DFT results

Task: estimate the r²SCAN result for O at a vacancy of Ni near Ni on Al's site in Ni5Al3 [No. 65] (replacing one 4j Al atom, with the a axis shorter than b) (remark: not checked against measurements; probably only metastable against splitting into two defects).
Answer: formation energy relative to that of off-center O on Al's site, at the 4j Al site -0.49 eV